DFT results

PBEsol predicts that substitutional gallium on the tin site in SnGeSi<sub>8</sub> in R3m (1 out of 4) (remark: doubtful: the moment doesn't fit the electron count, so bands are partly filled on this k-mesh) has a calculated HOMO-LUMO energy gap ΔE<sub>HL</sub> of 0.000 eV.
HSE06@PBE predicts that the (11-20) surface of SnSiC2 in P3m1 (8.4 Å film) has a calculated bandgap of 1.01 eV.
rSCAN predicts that TiZrPb<sub>2</sub>O<sub>6</sub> in P4mm has a calculated width of the largest electronic gap close to E<sub>F</sub> of 2.801 eV and a calculated HOMO-LUMO energy gap ΔE<sub>HL</sub> of 2.801 eV.
r2SCAN predicts that substitutional bismuth on the zirconium site (site 1 of 2) in a sheet of Zr<sub>2</sub>N<sub>2</sub>ClBr (1 out of 8) (remark: doubtful) has a total spin moment per cell of 1 Bohr magnetons.
PBE gives the (111) surface of Al<sub>3</sub>Cu in Pm-3m (t<sub>film</sub> = 4.5 Å) a surface energy γ of 0.82 J m⁻².
PW91 predicts that VMoN2 in P-3m1 has an average DOS within approximately ±0.2 eV of the Fermi level of 0.497 states/eV per atom and a mean carrier speed at the Fermi energy of 4.710 10⁵ m/s.
HSEsol predicts that the (11-20) surface of Ga<sub>3</sub>As<sub>2</sub>Sb in P3m1 (t<sub>film</sub> = 6.2 Å) has an electron affinity χ of 4.66 eV.
LDA gives a 2D sheet of TiHfTeSe<sub>3</sub> (remark: doubtful) an average DOS within approximately ±0.4 eV of the Fermi level of 0.297 states/eV per atom.
WC predicts that the (100) surface of Ga<sub>3</sub>Nb in I4/mmm (t<sub>film</sub> = 3.8 Å) has a calculated bandgap of 0.00 eV.
LDA predicts that MoHfN<sub>2</sub> in P-6m2 has an average DOS within approximately ±0.2 eV of the Fermi level of 0.445 states/eV per atom and a mean carrier speed at the Fermi energy of 4.601 10⁵ m/s.
PBE predicts that defect chalcopyrite In<sub>2</sub>CdSe<sub>4</sub> in I-4 has a largest normal-mode wavenumber at the simulation cell's Brillouin-zone center of 201.0 cm-1.
PBE predicts that substitutional sulfur on the nitrogen site (next to 2 Al and 4 Sc) in Sc<sub>4</sub>AlN<sub>5</sub> in I4/m (1 out of 15) (remark: doubtful: it includes the strain energy of another functional's geometry) has an energy of substitution of 1.12 eV.
PBEsol gives Ga substituting for Si in 2H-SiC in P63mc (1 in 18) a calculated width of the largest electronic gap close to E<sub>F</sub> of 2.089 eV and a calculated HOMO-LUMO energy gap ΔE<sub>HL</sub> of 0.000 eV. In experiments on undoped SiC (2H, P63mc), the band gap is 3.3 eV.
r2SCAN+rVV10 gives a neutral vacant germanium site (site 3 of 4) in Sn<sub>3</sub>Ge<sub>5</sub> in Amm2 (periodic cell with 32 atoms) an average DOS within approximately ±0.4 eV of the Fermi level of 0.249 states/eV per atom.
r2SCAN+D3(BJ) predicts that a 2D sheet of BiSb<sub>3</sub>S<sub>3</sub>Te<sub>3</sub> in Cm (thickness of 2 layers) (remark: doubtful) has an electron affinity χ of 4.81 eV.
PET-OMat-S+D3(BJ) (machine-learned potential) predicts that a neutral niobium antisite on the lead site in NbAlPb<sub>2</sub>O<sub>6</sub> in Pm (30-atom cell, chemical potentials of the pure elements) has an E<sub>form</sub> of 1.01 eV.
PET-OMAD-S+D3(BJ) (machine-learned potential) predicts that the (100) surface of GaAlN2 in Pmn21 (6.3 Å film) has a surface energy γ of 2.51 J m⁻².
PBEsol gives WMoPb<sub>2</sub>O<sub>8</sub> in I-4 a unit cell dimension a of 5.440 Å and a cell length c of 11.93 Å.
PBEsol predicts that substitutional selenium on the sulfur site in In<sub>2</sub>FeS<sub>4</sub> in I4<sub>1</sub>/amd (1 out of 16) has an average DOS within approximately ±0.4 eV of the Fermi level of 0.382 states/eV per atom, a spin polarization near the Fermi level of -89.20 %, a total spin moment per cell of 16 Bohr magnetons and a maximum spin magnetic moment on a single atom of 3.064 Bohr magnetons.
WC gives the (11-20) surface of AlBN2 in P3m1 (5.7 Å film) an ionization energy of 5.13 eV.
rev-vdW-DF2 gives a 2D sheet of Sn<sub>2</sub>SSe in Pmc2<sub>1</sub> (thickness of 4 layers) (remark: doubtful) an ionization energy of 4.65 eV.
WC predicts that a neutral vacant sulfur site (3-fold site) in a sheet of Sc<sub>4</sub>S<sub>3</sub>Se<sub>3</sub> (periodic cell with 20 atoms) has a calculated width of the largest electronic gap close to E<sub>F</sub> of 1.138 eV and a calculated HOMO-LUMO energy gap ΔE<sub>HL</sub> of 0.000 eV.
PBEsol predicts that substitutional manganese on the magnesium site (next to 2 Se and 2 Te) in Mg<sub>3</sub>SeTe<sub>2</sub> in I-4m2 (dopant: Mn, 6.67%) has a total spin moment per cell of 5.001 Bohr magnetons and a maximum spin magnetic moment on a single atom of 4.203 Bohr magnetons.
SCAN gives a neutral vacant molybdenum site in MoNbSe<sub>4</sub> in P-6m2 (24-atom cell, chemical potentials of the pure elements) (remark: doubtful: it includes the strain energy of another functional's geometry) an E<sub>form</sub> of 5.07 eV.